Calculated properties

r2SCAN+rVV10 gives ordered Ba<sub>0.25</sub>Ca<sub>0.75</sub>Se (space group R-3m) a bulk modulus of 50 GPa.